First-principles data

Q: What does r²SCAN give for VW₂ (P2₁/m, No. 11)?
A: The ⟨d⟩ from the W site to its 14 NNs is 2.886 angstrom.

Q: What does r²SCAN give for W₃Cu₂Al₄ (C2/m, No. 12)?
A: The ⟨d⟩ from the W site to its 14 NNs is 2.800 angstrom.